Simulation summary

Q: What does r²SCAN give for the B_C–Mg_Si pair in 4H-SiC (on the hexagonal site of Si and the quasi-cubic site of C, net spin 2 μB at charge +1 and 1 μB at charge 0, in a metastable form at charge +1) (remark: one charge is never the lowest (negative U); such values missed their lab check)?
A: The ΔE_rel at q = +1, initial geometry q = 0 is 0.19 eV, the Huang-Rhys parameter for charge state +1, from the relaxed geometry of charge state 0 is 2.7, the effective phonon frequency ħΩ for charge state +1 in the +1/0 configuration coordinate diagram is 51 meV, the ΔE_rel at q = 0, initial geometry q = +1 is 0.22 eV, the Huang-Rhys parameter for charge state 0, from the relaxed geometry of charge state +1 is 3.0 and the effective phonon frequency ħΩ for charge state 0 in the +1/0 configuration coordinate diagram is 60 meV.

Q: What does r²SCAN give for the Ta_Hf–H_i pair in monoclinic HfO2 (net spin 0 μB at charge +2 and 1 μB at charge +1, in a metastable form at charge +1) (remark: one charge is never the lowest (negative U); the pair isn't bound at some charges; such values missed their lab check)?
A: The ΔE_rel at q = +2, initial geometry q = +1 is 0.88 eV, the Huang-Rhys parameter for charge state +2, from the relaxed geometry of charge state +1 is 15, the effective phonon frequency ħΩ for charge state +2 in the +2/+1 configuration coordinate diagram is 51 meV and the effective phonon frequency ħΩ for charge state +1 in the +2/+1 configuration coordinate diagram is 47 meV.